Computed values

* monoclinic Si2C3 in Cm, neutral missing Si atom (site 4 of 4), silicon-rich, 50 atoms/cell: rVV10 (remark: doubtful: it includes the strain energy of another functional's geometry) defect formation energy 4.72 eV
* InGa5As3Sb3 in Cm: N12 (remark: doubtful: the k-points may have missed a band edge, or a crossing of bands) calculated energy of the lowest unoccupied state relative to the highest occupied state 0.117 eV
* Ga4Se3Te3 in Cm: r2SCAN electron band mass 0.21 m0
* Ta3C2 in R-3c, (10-11) surface, 6.7 Å film: PBEsol vacuum work function 3.76 eV
* hexagonal ordered Hf0.125Ti0.875S in P-6m2: v2-sregTM DOS within ~0.4 eV of EF 0.272 states/eV per atom
* rhombohedral CaLa2CoO6 in R-3, Sr on the La site, 1 of 8 replaced: r2SCAN unit cell dimension a 5.742 Å, c 13.39 Å, mean dopant–neighbour distance over the 6 closest atoms 2.631 Å, relative variation of the volume per atom 0.122 %
* hexagonal In3BN4 in P63mc, P on the N site (site 1 of 2), 1 of 16 replaced: r2SCAN calculated energy of the lowest unoccupied state relative to the highest occupied state 0.000 eV
* trigonal Sc3Cu3SiGe2 in P31m, Zn on the Cu site, 1 of 9 replaced: vdW-DF-C09 DOS within ~0.4 eV of EF 0.279 states/eV per atom
* orthorhombic Ag2CdSiS2Se2 in Fmm2, (110) surface, 8.5 Å thick: HSE06 ionization energy 6.13 eV
* orthorhombic ordered Ge2.5Si1.5C in Imm2, (100) surface, 5.4 Å thick: r2SCAN (remark: doubtful: the cell's symmetry or starting geometry may have kept it from a lower structure) mean nearest-neighbour distance 2.118 Å, smallest interatomic separation 1.457 Å
* epsilon-Fe5Al8: PBEsol+DMFT maximum long-time d-shell magnetic moment in the paramagnetic phase 1.269 μB, max. instantaneous d moment 2.030 μB
* rhombohedral Mn2Pd4SnSb in R-3m, Pb on the Sb site, 1 of 4 replaced: r2SCAN substitution energy E_sub 0.49 eV
* monoclinic NiSn6Bi in C2/m: HSE06 calculated energy band gap 0.00 eV
* trigonal Mg3Ag2Ga4Al2 in P-3m1: BEEF-vdW DOS within ~0.4 eV of EF 0.281 states/eV per atom
* tetragonal ScZn2Ge in P4/mmm, In on the Ge site, 1 of 8 replaced: SOGGA DOS within ~0.4 eV of EF 0.313 states/eV per atom
* Zr2CoNi3Si4 in P-4m2, neutral Ni vacancy (4-fold site), 40-atom cell, from the pure elements: PBEsol defect formation energy 1.96 eV
* Hf2Zr3C2N3 in Cm, neutral N interstitial, 30-atom cell: r2SCAN DOS within ~0.4 eV of EF 0.242 states/eV per atom
* monoclinic GeSi2O6 in C2/c: HSE06 E_f -2.50 eV per atom
* LaScAgGa in F-43m: HISS calculated energy band gap 0.00 eV
* tetragonal IrIn5 in I4/mcm, neutral B interstitial, iridium-rich, 24 atoms/cell: HSE06 (remark: doubtful: it includes the strain energy of another functional's geometry) defect formation energy 1.94 eV
* zircon-type ScVO4, Se on the O site, 1 of 24 replaced: r2SCAN+rVV10 substitution energy E_sub 5.06 eV
* orthorhombic MnFe4Ni in Amm2, (010) surface, 5.7 Å thick: PET-OMat-S (machine-learned potential) specific surface energy 2.38 J/m²
* rhombohedral BaIrGa2 in R-3m, (11-20) surface, 12.8 Å thick: LDA DOS within ~0.2 eV of EF 0.650 states/eV per atom
* SiBiTe3, sheet: HISS ionization energy 6.03 eV